Computed values

At the DFT (r2SCAN) level, cubic LaIn<sub>3</sub> (space group Pm-3m) shows a magnetic moment per atom of 0.00 Bohr magnetons per atom.